Calculated properties

Ag2CdGeTe4 (I-4) | r²SCAN with the gap of HSE06, with independent particles | film extinction coefficient at 248 nm 1.69 | film refractive index at 248 nm 2.55
ReRuOsB6 (Pmn21) | r²SCAN, with independent particles | film extinction coefficient at 248 nm 2.38 | film refractive index at 248 nm 3.11